Simulation summary

With PBEsol, we obtain for cubic MnSi2 in Fm-3m (remark: without LO-TO splitting) a top zone-centre optical mode of 330 cm^-1.

With PBEsol, we obtain for cubic BaFeO3 in Pm-3m (at 3 GPa) a density of states N(E) averaged over approximately EF ± 0.2 eV of 0.227 states/eV per atom, a degree of spin polarisation around EF of -24.70 % and a largest single-site spin moment (m_max) of 2.732 μ_B.

Calculations on monoclinic SnZrO4 in C2/m with r2SCAN yield a cell volume per atom of 14 A^3/atom.

With HSE06, we obtain for ZnSbP in P3m1 (on the lattice of HgSbP) a density of states N(E) averaged over approximately EF ± 0.2 eV of 0.163 states/eV per atom and a mean carrier speed at the Fermi energy of 4.812 10⁵ m/s.

With AM05, we obtain for cubic AgBC4P4 in P-43m (remark: doubtful) a hole effective mass (harmonic mean over directions) of 1.415 m_0.

With r²SCAN+D3(BJ)-ATM, we obtain for trigonal TlCaO6Cl in P312 (remark: doubtful) a hole effective mass (harmonic mean over directions) of 4.688 m_0.

Calculations on monoclinic Cu4SiGeS4Te2 in Cm with PBEsol yield a calculated energy band gap of 0.2 eV.

With r2SCAN, we obtain for In4Al3P6Bi in Cm (remark: doubtful) a mean clamped-ion dielectric constant of 9.726 and a static refractive index n(0) averaged over directions of 3.119.

Calculations on monoclinic ZrCu2Sr2Se5 in C2/m with r2SCAN yield a cell volume per atom of 23 A^3/atom.

Calculations on trigonal Hg3Cd3S2Se4 in P3m1 with PBEsol yield a minimum optical phonon frequency ω_min at the Γ point (imaginary modes negative) of 17.90 cm^-1, an orientation-averaged phonon thermal conductivity at 300 K of 1.128 W/mK, a κL perpendicular to c at 300 K of 1.327 W/mK and a lattice thermal conductivity (κxx + κyy + κzz)/3 at 300 K with one isotope per element of 1.137 W/mK.

With MACE-MPA-0 (machine-learned potential), we obtain for monoclinic Sn4PbMgS6 in P2/m a cell volume per atom of 24 A^3/atom.

With r2SCAN, we obtain for tetragonal AgCoSc2 in P4/mmm (at p = 6 GPa) a calculated energy band gap of 0.0 eV.

Calculations on orthorhombic Pb3S2Se in Immm with r2SCAN yield a formation energy of -0.7 eV atom⁻¹.

Calculations on monoclinic V2Mg2O7 in C2/m with r²SCAN+D3(BJ) (remark: without LO-TO splitting) yield a top zone-centre optical mode of 938 cm^-1.

Calculations on monoclinic AlInPSb in P2_1/m with PET-OMat-S (machine-learned potential) yield a minimum optical phonon frequency ω_min at the Γ point (imaginary modes negative) of 30.19 cm^-1.

Calculations on rhombohedral SnSrAg2Cl6 in R3 with HSE06 yield a calculated energy band gap of 4.3 eV.